* OH⁻ attack on Si(SiH3)(OH)2-H (a cluster representing silicon) with Si–H cleavage in water, with 3 extra explicit water molecules and 1 M etchant, via an associative route: r2SCAN-D4/SMD//B3LYP-D4 (remark: this method missed its lab check; the change with temperature is unreliable) per-bond log10 TST rate (rate in s⁻¹) for 1 M etchant at T = 80 °C 6.2
* H-covered Si(111), neutral Sb atom on Si's site, 1.15 nm² cell: rev-vdW-DF2//r2SCAN+rVV10 (remark: r2SCAN+rVV10 missed its lab check) segregation energy from the eighth atomic layer to the top atomic layer (negative if favourable) 0.44 eV, segregation energy from the eighth atomic layer to the second atomic layer (negative if favourable) 0.11 eV, segregation energy from the eighth atomic layer to the third atomic layer (negative if favourable) 0.03 eV, segregation energy from the eighth atomic layer to the fourth atomic layer (negative if favourable) 0.02 eV, segregation energy from the eighth atomic layer to the top atomic layer, with that site's H gone to the gas as ½ H2 (negative if favourable) -0.99 eV